ωB97X-D3(BJ) run on gas-phase reaction Al(CH3CH(CH3)O)(CH3)2 + SiH(OSiH3)3 → Al(Si(OSiH3)3)(CH3)2 + CH3CH(CH3)OH, second reactant: a molecular model of a hydride; surface modeled: silica finished: distance between the newly bonded H and O atoms in the second product = 0.96 Å, MBO of the newly formed H–O bond in product 2 = 0.98
r2SCAN run on GaN (wurtzite), Zn content 16.7% and Ta content 8.33% of cation sites, 0 GPa, Ga36Zn8Ta4N48 quasirandom supercell, single configuration (remark: not checked against measurements) finished: piezoelectrically stiffened longitudinal sound velocity along the c axis = 7.26 km s⁻¹
r2SCAN+rVV10 run on AlCl3(ads) on clean Cu(110), intact molecule, surface coverage 0.93 nm^-2 finished: net Bader charge of the adsorbate = -0.09 e, work function change upon adsorption = 0.31 eV
r2SCAN run on a-InGaZnO4 obtained at a quenching rate of 3 K ps⁻¹, Ga atom (bonded to 4 O; 2.37 Å from the defect) at interstitial H (charge +1; as a hydroxyl; nearest metals Ga at 2.3 Å, Ga at 2.4 Å, In at 2.6 Å, Ga at 3.0 Å and Ga at 3.0 Å) (remark: such values missed their lab check; a learned potential made the glass) finished: ⁷¹Ga C_Q = -28.8 MHz, quadrupolar asymmetry parameter ηQ = 0.47